Q: What does DFT (PBEsol) give for a neutral germanium monovacancy (site 8 of 10) in Ge10SiC (No. 8) (36-atom supercell, elemental reference states)?
A: The formation energy is 1.33 eV.